Computed values

DFT-PBEsol run on In2Al4As3P3 (P3m1, trigonal), ε_biax = +0.75% in the (0001) plane finished: calculated Eg (direct) = 0.977 eV
HSE06+D3(BJ) run on elemental sulfur (Pnnm, orthorhombic), ε_biax = +3% in the (001) plane finished: calculated Eg (direct) = 3.494 eV
TASK run on C3H3N7S3 (P-1), at 4.5 GPa finished: calculated Eg (direct) = 0.907 eV
N12-SX run on W2SSeTe2 (P3m1, trigonal) (remark: doubtful) finished: calculated Eg (direct) = 0.627 eV